First-principles data

C36 Cr2Ti by r2SCAN meta-GGA => interband ε2 (0.5 eV) 53, interband ε2 (0.75 eV) 53, interband ε2 (1 eV) 50, interband ε2 (1.25 eV) 53, interband ε2 (1.5 eV) 56, interband ε2 (2 eV) 37
Hf2CoSb [P21/m] by r2SCAN meta-GGA (remark: metallic, and in good metals electrons carry most of the heat) => bulk over shear modulus 1.82, longitudinal sound speed 4.32 km/s, transverse sound speed 2.43 km/s, mean sound speed 2.71 km/s, Debye temperature 300 K, minimum lattice thermal conductivity 0.71 W/(m K)
ZnCa2SrO4 [Cmcm, orthorhombic] by r2SCAN meta-GGA => quadrupole coupling size (Ca) 1.53 MHz, highest NQR line (Ca) 0.325 MHz, field gradient Vzz (Zn) 1.68 ×10²¹ V/m², field gradient's asymmetry (Zn) 0.87, quadrupole coupling size (Zn) 4.95 MHz, highest NQR line (Zn) 1.34 MHz
BiTiZr2 [P4/mmm, tetragonal] by r2SCAN meta-GGA => permittivity at 633 nm (ε1) 7.6, permittivity at 633 nm (ε2) 22